Simulation summary

Al4Sb3As (P-43m), Si on As's site, an ordered alloy by r²SCAN+rVV10 → Bader charge of the Si atom (defect charge -1) -2.29 e